[BLYP] MgZn3STe3 [Amm2] (remark: doubtful: the differences between the cells may be largely numerical noise or rounding): electron effective mass m* = 0.10 m₀
[DFT-HSE06] Cs2InBiBr6 [Fm-3m], +2% biaxial strain parallel to (001): electron effective mass m* = 0.22 m₀
[DFT-r2SCAN] carbon dioxide-III [Cmce]: electron effective mass m* = 0.71 m₀
[SCAN] YIn2AlN4 [P4/mmm]: electron effective mass m* = 0.09 m₀
[DFT-HSE06] ordered Mg0.5Zn0.5O [I-42d], +0.75% biaxial strain parallel to (001): electron effective mass m* = 0.32 m₀
[optB88-vdW] GeO2 (germanium oxide) [Ama2]: electron effective mass m* = 0.57 m₀
[LAK] BaSrZr2O6 [Pmma], Pmma chemical order, 67% hetero-pairs: electron effective mass m* = 0.60 m₀
[SCAN+rVV10] C8H9NOS [P-1], pressure: 4.5 GPa (remark: doubtful): electron effective mass m* = 2.78 m₀